Computed values

| formula | space group | system | method | remark | ionization energy [eV] | lab value |
|---|---|---|---|---|---|---|
| 3R-MoSSe | R3m, rhombohedral | atomically thin sheet, 2 layers thick | r2SCAN | doubtful | 5.97 | - |
| barium disulfide | Cmcm, orthorhombic | (001)-oriented surface, thickness t = 15.0 Å | PBE+D3(BJ) | - | 3.56 | - |
| magnesia | - | (001)-oriented surface, thickness t = 10.5 Å | PW91 | - | 5.28 | MgO (Fm-3m): ionisation energy 6.7 eV (MIES) |
| Hf$_2$TiS$_6$ | C2/m, monoclinic | atomically thin sheet, thickness 1 layer | PBE+D3(BJ) | - | 6.12 | - |
| β-GaAlO$_3$ | C2/m, monoclinic | (100)-oriented surface, thickness t = 17.7 Å | PBE+D3(BJ) | - | 6.84 | - |
| w-BN | P63mc | (10-10) surface, 8.8 Å film | r2SCAN | - | 6.56 | - |
| ordered Ga$_{0.5}$Al$_{0.5}$P | P$\bar{4}$m2, tetragonal | (100)-oriented surface, thickness t = 9.7 Å | PBEsol | - | 5.53 | - |
| InGaAl2N4 | P3m1 | (11-20) surface, 6.5 Å film | HSE06@PBE | - | 6.34 | - |
| Li2NbBiO6 | R-3 | (11-20) surface, 7.8 Å film | PBEsol | - | 7.04 | - |
| AlGa5Se5S | - | sheet | PBE0@PBE | doubtful | 6.74 | - |
| ZrPtSe2Te2 | - | sheet | r2SCAN | doubtful | 5.00 | - |
| Sb4Se3Te3 | Cm | sheet, 2 layers | HSE06+D3(BJ) | doubtful | 5.47 | - |